Calculated properties

Crystal & System & Theory & Remark & ²⁹Si a$_{iso}$ [MHz] & Silicon-29 dipolar hyperfine coupling constant (A∥ − A$_{iso}$)/2 [MHz] \\
\hline
Si & $\mathrm{Ni_{Si}}$, charge +1, spin 1/2, about C3v symmetry, nucleus: Si with 4 Si at 2.35 to 2.37 Å, 5.99 Å from the atom with the most spin, mean of 3 alike & HSE & sensitive to the k-mesh; the isotropic part lacks core polarization & -4.97 & -1.49 \\